isolated slab with 3 metal-atom layers built from bulk non-polar Pbcn HfO₂ in the (110) orientation, bare slab, Miller indices for a 4.9 × 5.7 × 5.2 Å cell / r²SCAN+rVV10 (remark: not checked against measurements) / mean bond length of surface oxygen with 2 cation neighbours 1.98 angstrom / avg. Bader charge of surface O (CN = 2) -1.25 e / mean bond length of surface oxygen with 3 cation neighbours 2.08 angstrom / avg. Bader charge of surface O (CN = 3) -1.34 e
ClF3 adsorbed on bare C54-TiSi2(001), coverage 0.64 per nm², reacted: split into Cl (on Ti) and 3 × F (on Ti), 3 Cl-F bonds opened / r²SCAN+rVV10 (remark: the thin slab distorts; the surface is metastable, as it has a lower form) / QTAIM net charge on the adsorbate's original atoms -2.62 e / ΔΦ 1.14 eV
methylated amorphous SiO₂ with 2.8 Si-CH₃/nm² and 1.4 OH/nm² (model of SiOCH), reaction O-H* + SiPh(OMe)3 → O-SiPh(OMe)2* + MeOH (SiPh(OMe)3 = trimethoxy(phenyl)silane), supercell area 1.45 nm², p_gas = 10 Pa / transition-state theory on HSE06-D3(BJ)//r²SCAN+rVV10 (remark: r2SCAN+rVV10 missed its lab check on sticking probabilities; one patch of a glass that a learned potential made; the slab may have a lower form) / Arrhenius activation energy referenced to the adsorbed state at 250 °C 1.39 eV / base-10 logarithm of the unimolecular rate constant from the adsorbed state in s⁻¹ at 250 °C -2.1 / log10 of the rate constant of the reverse reaction in s⁻¹ at 250 °C -2.1 / log10 of the reaction probability at 250 °C -10.4
O atom adsorbed on Rh(111) at an O precoverage of 10.2 nm⁻², supercell area of 1.57 nm² / rev-vdW-DF2 (remark: this method missed its lab check on clean surfaces) / formation energy relative to H₂O(g) and H₂(g) 1.14 eV
monoclinic ZrO₂ [P2₁/c], interstitial F atom (Fᵢ), μ_tot(q = 0) = 1 μB, μ_tot(q = -1) = 0 μB, q = -1 in a metastable atomic configuration / HSE06 (remark: the host also self-traps holes; such barriers missed their lab check, and real ones can be far lower) / Marcus hole-capture barrier, q = -1 0.00 eV
1T-ZrSe₂ (monolayer, free-standing), defect: H adatom / r²SCAN+rVV10 with spin–orbit coupling (remark: depends on the cell's size; the same atoms are lower as another defect; such values missed their lab check) / (0/1-) acceptor level above the valence band 0.82 eV / (0/1-) acceptor level below the conduction band -0.13 eV / defect level ε(0/-1) with respect to the vacuum level -5.02 eV
diamond cubic Si [Fd-3m], C on Si's site next to interstitial H, charge 0, spin 1/2, about C3v symmetry, nucleus: Si with 4 Si at 2.34 to 2.36 Å, 3.55 Å from the atom with the most spin, mean of 3 alike / PBEsol on HSE06 geometries / atomic spin population (Voronoi partitioning) 0.032 electrons
a-In–Ga–Zn–O with cation ratio In:Ga:Zn = 2:1:1, Ga atom (bonded to 4 O at 1.87 Å), pristine structure from quench run 7 / r²SCAN with semicore states (remark: such values missed their lab check; a learned potential made the glass) / nuclear quadrupole coupling constant C_Q of ⁷¹Ga 16.1 MHz